Calculated properties

Q: What does PBEsol give for CeRuBiO [P4/nmm]?
A: The polycrystalline transverse sound velocity is 1.876 km s⁻¹ and the Debye temperature derived from elastic moduli is 234.8 K.

Q: What does HSE06 give for Sc2CoAlO6 [R3]?
A: The calculated VBM–CBM gap is 4.30 eV.

Q: What does DD-r2SCANH give for C10H6Tl2F4N4 [C2/m] (pressure: 1 GPa)?
A: The calculated direct band gap is 3.999 eV.

Q: What does r2SCAN give for CdAl4SbAs3Se [Pm]?
A: The V/N is 25.1 Å³/atom.

Q: What does PBEsol+DMFT give for Ni3Ag7 [C2/m]?
A: The largest lasting magnetic moment of any d shell in the paramagnetic regime is 0.476 μ_B, the largest instantaneous d-shell moment m_inst is 0.999 μ_B and the mass enhancement factor is 2.420.

Q: What does DD-RSH-CAM give for Ruddlesden–Popper K2SrTa2O7 (-3% uniaxial deformation along [110], cell otherwise fixed)?
A: The calculated direct band gap is 5.734 eV.

Task: estimate the HSE06 result for Pd5GaP [P4/mmm].
Answer: V/N 14.7 Å³/atom

Q: What does SevenNet-0 (machine-learned potential) give for Nb3Al4 [Immm] (remark: doubtful: it relaxed to a cell whose proportions differ from the given one's by over 8%)?
A: The wavenumber of the lowest-lying optical phonon at the Brillouin zone centre (negative if imaginary) is 32.70 cm⁻¹.

Task: estimate the SCAN result for Li4CuBr5 [R3m] (remark: doubtful: it includes the strain energy of another functional's geometry).
Answer: formation energy per atom -1.55 eV/atom

Task: estimate the HSE06 result for CoNi2Se4 [C2/m] (-0.5% biaxial strain in the (010) plane).
Answer: calculated VBM–CBM gap 0.00 eV

Task: estimate the PBEsol result for Sr2MgPd4Sb3 [P-4m2] ((100) biaxial strain, ε_∥ = +3.6%, ε_⊥ = 0) (remark: doubtful).
Answer: strain energy E_s 32.04 meV/atom

Q: What does r2SCAN+D3(BJ) give for 1T-silicon ditelluride (uniaxial strain ε = -2.4% along [1-100])?
A: The unit-cell parameter a is 3.727 angstrom, the unit-cell parameter c is 6.759 angstrom, the crystallographic density D_x is 5.671 g/cm3, the mean nearest-neighbor separation is 2.692 angstrom, the minimum first-shell distance around Si is 2.692 angstrom and the distance from Si to its farthest first-shell neighbor is 2.711 angstrom.
Experimentally, unstrained SiTe2 (phase not stated) has a density of 4.39 g/cm³.